Crystal  System  Functional  Remark  Result
inner-sphere complex formation in water ([Bi(H2O)8]³⁺ + F⁻ ⇌ [BiF(H2O)7]²⁺ + H2O)  -  LC-ωPBE-D3(BJ)/SMD//B3LYP-D4 with no outer waters  the same calculation in ωB97M-V/SMD missed its lab check; the method's mean absolute error on like measurements is 8.8 log units  lg K for complex formation at 25 °C 20.4
conversion of [Mn(H2O)6]²⁺ to dissolved [Mn(C3H2O4)(H2O)4] in water with uptake of one C3H2O4²⁻ and loss of 2 H2O  ligand, in any protonation state: malonate  PBE0-D3(BJ)/SMD//B3LYP-D4 with 12 explicit outer waters  the same calculation in ωB97M-V/SMD missed its lab check; the method's mean absolute error on like measurements is 2.2 log units  lg K for complex formation at 25 °C 6.3
the aqueous equilibrium [Bi(H2O2)(OH)(H2O)4]²⁺ + HO2⁻ ⇌ [Bi(HO2)2(H2O)4]⁺ + H2O  ligand, in any protonation state: peroxide  r²SCAN-D4/SMD//B3LYP-D4 with 12 explicit outer waters  the same calculation in ωB97M-V/SMD missed its lab check; the method's mean absolute error on like measurements is 1.9 log units  lg K for complex formation at 25 °C 6.8
the aqueous equilibrium [Ga(H2O)6]³⁺ + C2H3O3⁻ ⇌ [Ga(C2H3O3)(H2O)4]²⁺ + 2 H2O  ligand, in any protonation state: glycolate  PBE0-D3(BJ)/SMD//B3LYP-D4 with 12 explicit outer waters  the same calculation in ωB97M-V/SMD missed its lab check; the method's mean absolute error on like measurements is 2.2 log units  lg K for complex formation at 25 °C 9.2
the aqueous equilibrium [Cu(H2O)4]⁺ + C3H6NO2⁻ ⇌ [Cu(C3H6NO2)(H2O)] + 3 H2O  ligand, in any protonation state: β-alaninate  r²SCAN-D4/SMD//B3LYP-D4 with no outer waters  the same calculation in ωB97M-V/SMD missed its lab check; the method's mean absolute error on like measurements is 8.8 log units  lg K for complex formation at 25 °C 13.3
inner-sphere complex formation in water ([Fe(H2O)6]³⁺ + Br⁻ ⇌ [FeBr(H2O)5]²⁺ + H2O)  -  r²SCAN-D4/SMD//B3LYP-D4 with no outer waters  the same calculation in ωB97M-V/SMD missed its lab check; the method's mean absolute error on like measurements is 8.8 log units  lg K for complex formation at 25 °C 13.8
solution-phase equilibrium C2H3O2⁻ + [Zn(H2O)6]²⁺ ⇌ [Zn(C2H3O2)(H2O)5]⁺ + H2O (solvent: water)  ligand, in any protonation state: acetate  PBE0-D3(BJ)/SMD//B3LYP-D4 with 12 explicit outer waters  the same calculation in ωB97M-V/SMD missed its lab check; the method's mean absolute error on like measurements is 2.2 log units  lg K for complex formation at 25 °C 3.0
complexation reaction [Bi(H2O)8]³⁺ + C2H8N2 = [Bi(C2H8N2)(H2O)5]³⁺ + 3 H2O in water  ligand, in any protonation state: ethylenediamine  PBE0-D3(BJ)/SMD//B3LYP-D4 with 12 explicit outer waters  the same calculation in ωB97M-V/SMD missed its lab check; the method's mean absolute error on like measurements is 2.2 log units; a structure keeps a stray imaginary mode  lg K for complex formation at 25 °C 13.0
the aqueous equilibrium [In(H2O)6]³⁺ + CH4N2S ⇌ [In(CH4N2S)(H2O)5]³⁺ + H2O  ligand, in any protonation state: thiourea  ωB97M-V/SMD//B3LYP-D4 with 12 explicit outer waters plus a DLPNO-CCSD(T) correction found without them  the same calculation in ωB97M-V/SMD missed its lab check; the method's mean absolute error on like measurements is 2.3 log units; a structure keeps a stray imaginary mode  lg K for complex formation at 25 °C 1.0
anation of [InCl2(H2O)4]⁺ by Cl⁻ to yield [InCl3(H2O)3] and H2O in aqueous medium  -  r²SCAN-D4/SMD//B3LYP-D4 with 12 explicit outer waters  the same calculation in ωB97M-V/SMD missed its lab check; the method's mean absolute error on like measurements is 1.9 log units  lg K for complex formation at 25 °C -4.7
the aqueous equilibrium [Co(C2H4NO2)(H2O)4]⁺ + C2H4NO2⁻ ⇌ [Co(C2H4NO2)2(H2O)2] + 2 H2O  ligand, in any protonation state: glycinate  PBE0-D3(BJ)/SMD//B3LYP-D4 with 12 explicit outer waters  the same calculation in ωB97M-V/SMD missed its lab check; the method's mean absolute error on like measurements is 2.2 log units  lg K for complex formation at 25 °C 6.0
aqueous complexation reaction [Ni(NH2OH)(H2O)5]2+ + NH2OH = [Ni(NH2OH)2(H2O)4]2+ + H2O  ligand, in any protonation state: hydroxylamine  ωB97M-V/SMD//B3LYP-D4 with 12 explicit outer waters  this method missed its lab check; the method's mean absolute error on like measurements is 1.8 log units  lg K for complex formation at 25 °C 2.0; standard reaction free energy ΔG° at 25 °C -11.3 kJ mol⁻¹
reaction [Zn(H2O)6]²⁺ + C2H4NO2⁻ ⇌ [Zn(C2H4NO2)(H2O)4]⁺ + 2 H2O in aqueous solution  ligand, in any protonation state: acetohydroxamate  LC-ωPBE-D3(BJ)/SMD//B3LYP-D4 with no outer waters  the same calculation in ωB97M-V/SMD missed its lab check; the method's mean absolute error on like measurements is 8.8 log units  lg K for complex formation at 25 °C 16.9
solution-phase equilibrium C7H5N2⁻ + [Ni(H2O)6]²⁺ ⇌ [Ni(C7H5N2)(H2O)5]⁺ + H2O (solvent: water)  ligand, in any protonation state: benzimidazole  LC-ωPBE-D3(BJ)/SMD//B3LYP-D4 with no outer waters  the same calculation in ωB97M-V/SMD missed its lab check; the method's mean absolute error on like measurements is 8.8 log units  lg K for complex formation at 25 °C 11.2
aqueous-phase reaction [Ni(H2O)6]²⁺ + C2H8N2 → [Ni(C2H8N2)(H2O)4]²⁺ + 2 H2O  ligand, in any protonation state: ethylenediamine  ωB97M-V/SMD//B3LYP-D4 with 12 explicit outer waters  this method missed its lab check; the method's mean absolute error on like measurements is 1.8 log units; a structure keeps a stray imaginary mode  lg K for complex formation at 25 °C 12.0; standard reaction free energy ΔG° at 25 °C -68.7 kJ mol⁻¹
complexation equilibrium [Pt(H2O)4]²⁺ + Cl⁻ ⇌ [PtCl(H2O)3]⁺ + H2O in water  -  ωB97M-V/SMD//B3LYP-D4 with 12 explicit outer waters  this method missed its lab check; the method's mean absolute error on like measurements is 1.8 log units  lg K for complex formation at 25 °C 5.7; standard reaction free energy ΔG° at 25 °C -32.5 kJ mol⁻¹
the aqueous equilibrium [Fe(H2O)6]³⁺ + C3H3NS ⇌ [Fe(C3H3NS)(H2O)5]³⁺ + H2O  ligand, in any protonation state: thiazole  ωB97M-V/SMD//B3LYP-D4 with 12 explicit outer waters  this method missed its lab check; the method's mean absolute error on like measurements is 1.8 log units  lg K for complex formation at 25 °C 1.3; standard reaction free energy ΔG° at 25 °C -7.2 kJ mol⁻¹
reaction [Cu(H2O)6]²⁺ + C2H2N3⁻ ⇌ [Cu(C2H2N3)(H2O)4]⁺ + 2 H2O in aqueous solution  ligand, in any protonation state: 1,2,3-triazole  PBE0-D3(BJ)/SMD//B3LYP-D4 with no outer waters  the same calculation in ωB97M-V/SMD missed its lab check; the method's mean absolute error on like measurements is 8.8 log units  lg K for complex formation at 25 °C 15.6
[Ga(H2O)6]^3+ + C2O4^2- = [Ga(C2O4)(H2O)4]^+ + 2 H2O (aqueous)  ligand, in any protonation state: oxalate  DLPNO-CCSD(T)/CBS//B3LYP-D4 plus ωB97M-V/SMD solvation with no outer waters  the same calculation in ωB97M-V/SMD missed its lab check; the method's mean absolute error on like measurements is 9.5 log units  lg K for complex formation at 25 °C 28.0
reaction of [In(C3H4N2)(H2O)5]³⁺ with C3H4N2 in water to yield [In(C3H4N2)2(H2O)4]³⁺ and H2O  ligand, in any protonation state: pyrazole  r²SCAN-D4/SMD//B3LYP-D4 with no outer waters  the same calculation in ωB97M-V/SMD missed its lab check; the method's mean absolute error on like measurements is 8.8 log units; a structure keeps a stray imaginary mode  lg K for complex formation at 25 °C 2.7
aqueous equilibrium [Mn(H2O)6]²⁺ + C2H4O7P2⁴⁻ ⇌ [Mn(C2H4O7P2)(H2O)4]²⁻ + 2 H2O  ligand, in any protonation state: 1-hydroxyethane-1,1-diphosphonate  ωB97M-V/C-PCM//B3LYP-D4 with no outer waters  the same calculation in ωB97M-V/SMD missed its lab check  lg K for complex formation at 25 °C 42.6
aqueous complexation reaction [Mn(NH3)2(H2O)4]2+ + NH3 = [Mn(NH3)3(H2O)3]2+ + H2O  -  r²SCAN-D4/SMD//B3LYP-D4 with 12 explicit outer waters  the same calculation in ωB97M-V/SMD missed its lab check; the method's mean absolute error on like measurements is 1.9 log units  lg K for complex formation at 25 °C 1.4
the aqueous equilibrium [In(H2O)6]³⁺ + F⁻ ⇌ [InF(H2O)5]²⁺ + H2O  -  PBE0-D3(BJ)/SMD//B3LYP-D4 with 12 explicit outer waters  the same calculation in ωB97M-V/SMD missed its lab check; the method's mean absolute error on like measurements is 2.2 log units  lg K for complex formation at 25 °C 4.9
[Bi(H2O)8]^3+ + HPO4^2- = [Bi(H2PO4)(OH)(H2O)4]^+ + 3 H2O (aqueous)  ligand, in any protonation state: phosphate  PBE0-D3(BJ)/SMD//B3LYP-D4 with 12 explicit outer waters  the same calculation in ωB97M-V/SMD missed its lab check; the method's mean absolute error on like measurements is 2.2 log units  lg K for complex formation at 25 °C 6.4
formation of [Ce(C6H4O2)(H2O)7]⁺ and H2O from [Ce(H2O)8]³⁺ and C6H4O2²⁻ in aqueous solution  ligand, in any protonation state: catecholate  ωB97M-V/C-PCM//B3LYP-D4 with no outer waters  the same calculation in ωB97M-V/SMD missed its lab check  lg K for complex formation at 25 °C 42.4
aqueous complexation reaction [In(H2O)6]³⁺ + C3H6NO2⁻ = [In(C3H6NO2)(H2O)4]²⁺ + 2 H2O  ligand, in any protonation state: L-alaninate  ωB97M-V/SMD//B3LYP-D4 with 12 explicit outer waters  this method missed its lab check; the method's mean absolute error on like measurements is 1.8 log units  lg K for complex formation at 25 °C 8.2; standard reaction free energy ΔG° at 25 °C -47.0 kJ mol⁻¹
solution-phase equilibrium CH2N5⁻ + [Fe(H2O)6]²⁺ ⇌ [Fe(CH2N5)(H2O)5]⁺ + H2O (solvent: water)  ligand, in any protonation state: 5-aminotetrazolate  LC-ωPBE-D3(BJ)/SMD//B3LYP-D4 with no outer waters  the same calculation in ωB97M-V/SMD missed its lab check; the method's mean absolute error on like measurements is 8.8 log units  lg K for complex formation at 25 °C 5.2
the aqueous equilibrium [NiF3(H2O)3]⁻ + F⁻ ⇌ [NiF4(H2O)2]²⁻ + H2O  -  r²SCAN-D4/SMD//B3LYP-D4 with no outer waters  the same calculation in ωB97M-V/SMD missed its lab check; the method's mean absolute error on like measurements is 8.8 log units; a species may have a lower form  lg K for complex formation at 25 °C 6.9
reaction of [In(H2O)6]³⁺ with C2H4N4 in water to yield [In(C2H4N4)(H2O)5]³⁺ and H2O  ligand, in any protonation state: 3-amino-1,2,4-triazole  ωB97M-V/C-PCM//B3LYP-D4 with no outer waters  the same calculation in ωB97M-V/SMD missed its lab check  lg K for complex formation at 25 °C 9.3
the aqueous equilibrium [Sc(H2O)7]³⁺ + HPO4²⁻ ⇌ [Sc(HPO4)(H2O)5]⁺ + 2 H2O  ligand, in any protonation state: phosphate  ωB97M-V/SMD//B3LYP-D4 with 12 explicit outer waters plus a DLPNO-CCSD(T) correction found without them  the same calculation in ωB97M-V/SMD missed its lab check; the method's mean absolute error on like measurements is 2.3 log units  lg K for complex formation at 25 °C 10.3
the aqueous equilibrium [Ga(H2O)6]³⁺ + H2PO2⁻ ⇌ [Ga(H2PO2)(H2O)5]²⁺ + H2O  ligand, in any protonation state: hypophosphite  DLPNO-CCSD(T)/CBS//B3LYP-D4 plus ωB97M-V/SMD solvation with no outer waters  the same calculation in ωB97M-V/SMD missed its lab check; the method's mean absolute error on like measurements is 9.5 log units  lg K for complex formation at 25 °C 13.8
reaction of [Ru(H2O)6]³⁺ with NH3 in water to yield [Ru(NH3)(H2O)5]³⁺ and H2O  -  ωB97M-V/SMD//B3LYP-D4 with no outer waters  this method missed its lab check; the method's mean absolute error on like measurements is 8.1 log units  lg K for complex formation at 25 °C 12.1; standard reaction free energy ΔG° at 25 °C -69.0 kJ mol⁻¹